formula; space group; system; functional; remark; result; expt.
sapphire (aluminum oxide); -; Al-site Y; r²SCAN with HSE06 band edges + a polaron self-interaction correction; "less sure for a partly filled d or f shell; the host's gap may be too narrow"; "E(+/0) - E_VBM 1.20 eV; E_CBM - E(+/0) 6.91 eV"; -
ferroelectric LN; -; Li-site As; r²SCAN with HSE06 band edges; the host's gap is unsure; "E(4+/2+) - E_VBM 3.15 eV; E_CBM - E(4+/2+) 1.88 eV"; -
zinc-blende SiGe; F-43m; Si-site Cd, ordered compound, not a random alloy, M_tot(q = -1) = 1 μB, M_tot(q = -2) = 0 μB; r²SCAN; "less sure for a partly filled level; this method missed its lab check"; "E(−/2−) - E_VBM 0.42 eV; E_CBM - E(−/2−) 0.35 eV"; -
AlSb (aluminum antimonide); F-43m; Al-site Na; r²SCAN+rVV10 with HSE06 band edges; spin-orbit coupling matters here, and is left out; "E(−/2−) - E_VBM 0.90 eV; E_CBM - E(−/2−) 0.86 eV"; -
interstitially incorporated Cu in amorphous La₂Hf₂O₇; -; lowest-energy site per supercell, averaged over supercells; r²SCAN+rVV10 on r²SCAN geometries; "not checked against measurements; a learned potential made the glass"; "E(2+/+) - E_VBM 1.12 eV; E(+/−) - E_VBM 3.03 eV"; -
palladium atom replacing platinum in a free-standing 1T-PtS₂ monolayer; -; -; HSE; such values missed their lab check; "E(0/−) - E_VBM 2.43 eV; E_CBM - E(0/−) 0.26 eV; vacuum-aligned ε(0/-1) -4.59 eV"; -
zinc-blende boron phosphide; -; B-site Cu; r²SCAN with HSE06 band edges + a polaron self-interaction correction; "less sure for a partly filled d or f shell; may be too deep; this method missed its lab check"; "E(−/2−) - E_VBM 1.71 eV; E_CBM - E(−/2−) 0.25 eV"; -
nitrogen-on-oxygen substitutional defect in InGaZnO₄ (amorphous, 270 K/ps cooling); -; fourfold O site in the pristine host, with Ga at 1.89 Å and Zn at 2.04, 2.04 and 2.10 Å; HSE; "a learned potential made the glass; not checked against measurements, and a related check on crystals missed; one site in one model; may include the glass's own relaxation"; E(+/−) - E_VBM 1.75 eV; -
cubic diamond (carbon); -; substitutional As impurity, μ_tot(q = +1) = 0 μB, μ_tot(q = 0) = 1 μB; HSE; -; "E(+/0) - E_VBM 5.11 eV; E_CBM - E(+/0) 0.19 eV"; -
alpha-quartz silicon dioxide; -; Si-site vanadium, μ_tot(q = 0) = 1 μB, μ_tot(q = -1) = 2 μB; HISS; this method missed its lab check; "E(0/−) - E_VBM 5.24 eV; E_CBM - E(0/−) 3.73 eV"; -
baddeleyite-type hafnia; -; Hf-site Hg, lowest-energy configuration for each charge state; r²SCAN; not checked against measurements; "E(−/2−) - E_VBM 0.92 eV; pressure coefficient of ε(-1/-2) − EV 16 meV/GPa; d[EC − ε(-1/-2)]/dP -11 meV/GPa"; -
an extra Ru atom in hydrogenated amorphous silicon carbonitride (SiCN:H) with 21% H; -; mean over cells' lowest sites; HSE06 on r²SCAN geometries; "not checked against measurements; the glass is a bond-switching model; the guest binds to a flaw of the glass in some cells; charge or spin leaves the guest in some cells; this method may prefer other sites"; E(2+/+) - E_VBM 0.23 eV; -
4H-silicon carbide; -; C-site Gd, at the 2a Wyckoff position with 4 Si nearest neighbours, average distance 1.89 Å; DD-RSH-CAM; "this method missed its lab check; 4f levels left out"; "E(4+/3+) - E_VBM 0.68 eV; E_CBM - E(4+/3+) 2.66 eV; E(3+/2+) - E_VBM 1.37 eV; E_CBM - E(3+/2+) 1.97 eV; E(2+/+) - E_VBM 2.04 eV; E_CBM - E(2+/+) 1.30 eV"; -
interstitial vanadium inside the layer in free-standing monolayer 2H-MoTe2; -; -; dielectric-dependent range-separated hybrid r²SCAN; such values missed their lab check; "E(+/0) - E_VBM 0.92 eV; E_CBM - E(+/0) 0.98 eV; vacuum-aligned ε(+1/0) -4.48 eV"; -
t-zirconium dioxide; -; O-site Se; r²SCAN with HSE06 band edges; "the host's gap may be too narrow; the carriers probably lie mostly on the host's atoms"; "E(2+/0) - E_VBM 2.70 eV; E_CBM - E(2+/0) 3.01 eV"; -
MgO (magnesia); Fm-3m; defect pair of a vacant O site and Mg-site Na, lowest-energy configuration for each charge state; r²SCAN; not checked against measurements; "E(+/0) - E_VBM 2.35 eV; pressure coefficient of ε(+1/0) − EV -13 meV/GPa; d[EC − ε(+1/0)]/dP 75 meV/GPa"; -
GaAl₇N₈; Cm; C interstitial defect, ordered alloy; DD-RSH-CAM; "a lower state may be missing; this method missed its lab check"; "E(0/−) - E_VBM 4.13 eV; E_CBM - E(0/−) 1.86 eV; E(−/2−) - E_VBM 5.09 eV; E_CBM - E(−/2−) 0.90 eV"; -
wurtzite zinc(II) oxide; -; Zn-site Al; DD-RSH-CAM + a hydrogenic model with r²SCAN's band mass; "the host's gap may be too wide; this method missed its lab check"; "E(+/0) - E_VBM 3.91 eV; E_CBM - E(+/0) 0.03 eV"; ZnO (P63mc): defect level below the conduction band 65 meV (for Al, donor, Zn site, tentative assignment, temperature-dependent Hall effect), defect level below the conduction band 52 meV (for Al, donor, Zn site)
B3 aluminum arsenide; -; B interstitial defect; HSE; "a lower state may be missing; a charge may not be stable; this method missed its lab check"; "E(+/0) - E_VBM 1.36 eV; E_CBM - E(+/0) 0.73 eV; E(0/−) - E_VBM 1.47 eV; E_CBM - E(0/−) 0.62 eV"; -
beta-gallium(III) oxide; -; Ga-site K, Wyckoff letter i, multiplicity 4, bonded to 6 O, mean bond length 2.00 Å; r²SCAN with HSE06 band edges + a polaron self-interaction correction; "a lower state may be missing; the host's gap may be too narrow"; "E(−/2−) - E_VBM 2.08 eV; E_CBM - E(−/2−) 2.12 eV"; -
c-indium(III) oxide; -; In-site Fe, 6-fold O-coordinated In site, mean distance 2.18 Å, total magnetic moment 3 μB for q = +2 and 4 μB for q = +1, metastable configuration for q = +1; HISS; "the host itself traps this carrier about as well; this method missed its lab check"; "E(2+/+) - E_VBM 0.48 eV; E_CBM - E(2+/+) 3.07 eV"; -
HfZrO₄ (HZO); P2₁; Zr-site Ce, ordered alloy; DD-RSH-CAM; "less sure for a partly filled d or f shell; the carriers may be the host's own; a charge may not be stable; not checked against measurements"; "E(−/2−) - E_VBM 6.30 eV; E_CBM - E(−/2−) 0.44 eV"; -
N on O's site in amorphous In-Ga-Zn oxide (In:Ga:Zn = 2:1:1); -; at an O site originally bonded to Zn at 1.92 Å, Zn at 2.02 Å, In at 2.09 Å, In at 2.15 Å; HSE; "a learned potential made the glass; not checked against measurements, and a related check on crystals missed; one site in one model"; E(+/−) - E_VBM 1.37 eV; -
rhombohedral antimony(III) telluride; R-3m; Te-site Ge, Wyckoff position 6c, coordinated by 3 Sb at an average distance of 3.00 Å; DD-RSH-CAM + a hydrogenic model with r²SCAN's band mass; "an unsure finite-size correction; spin-orbit coupling matters here, and is left out; this method missed its lab check"; "E(0/−) - E_VBM 0.00 eV; E_CBM - E(0/−) 0.28 eV; E(−/2−) - E_VBM 0.00 eV; E_CBM - E(−/2−) 0.28 eV"; -
h-boron nitride; P6₃/mmc; B-site Ga; DD-RSH-CAM; -; "E(+/0) - E_VBM 0.67 eV; E_CBM - E(+/0) 6.06 eV; E(0/2−) - E_VBM 5.59 eV; E_CBM - E(0/2−) 1.14 eV"; -
substitutional O on one S site with an adjacent S vacancy on the opposite side of free-standing monolayer 2H-MoS₂; -; -; r²SCAN+rVV10; such values missed their lab check; "E(+/0) - E_VBM -0.13 eV; E_CBM - E(+/0) 1.90 eV; vacuum-aligned ε(+1/0) -6.29 eV; E(0/−) - E_VBM 1.58 eV; E_CBM - E(0/−) 0.19 eV; vacuum-aligned ε(0/-1) -4.58 eV"; -
trigonal yttrium oxyfluoride; -; Y-site Zr; HSE; "less sure for a partly filled d or f shell; a charge may not be stable; the carriers may be the host's own; the host's gap may be too narrow; this method missed its lab check"; "E(−/2−) - E_VBM 6.38 eV; E_CBM - E(−/2−) 0.25 eV; E(2−/3−) - E_VBM 6.49 eV; E_CBM - E(2−/3−) 0.14 eV"; -
adatom of S on free-standing monolayer WS2 (2H) under 2% biaxial compression; -; -; HSE; such values missed their lab check; "E(0/−) - E_VBM 2.67 eV; E_CBM - E(0/−) -0.12 eV; vacuum-aligned ε(0/-1) -3.36 eV"; -
cubic SrTiO3; Pm-3m; As on O's site; DD-RSH-CAM; "an unsure finite-size correction; this method missed its lab check"; "E(5+/3+) - E_VBM 2.74 eV; E_CBM - E(5+/3+) 1.53 eV"; -
Dy₂O₃ (dysprosia); Ia-3; O-site C; G0W0@r²SCAN + r²SCAN relaxation energies; "the host's gap may be too narrow; not converged with the cell's size; not checked against measurements; 4f levels left out"; E(−/2−) - E_VBM 4.34 eV; -
sinoite (disilicon dinitride oxide); -; Zn interstitial defect; r²SCAN with HSE06 band edges; "a lower state may be missing; the host's gap may be too narrow; the carriers probably lie mostly on the host's atoms"; "E(+/0) - E_VBM 3.49 eV; E_CBM - E(+/0) 3.13 eV; E(0/2−) - E_VBM 5.79 eV; E_CBM - E(0/2−) 0.83 eV"; -
hexagonal lanthana; -; Ti interstitial defect; DD-RSH-CAM; "a lower state may be missing; less sure for a partly filled d or f shell; r2SCAN misplaces the host's 4f levels; a charge may not be stable; the host's gap may be too wide; this method missed its lab check"; "E(+/0) - E_VBM 5.57 eV; E_CBM - E(+/0) 0.71 eV; E(0/−) - E_VBM 5.64 eV; E_CBM - E(0/−) 0.65 eV; E(−/2−) - E_VBM 5.80 eV; E_CBM - E(−/2−) 0.48 eV"; -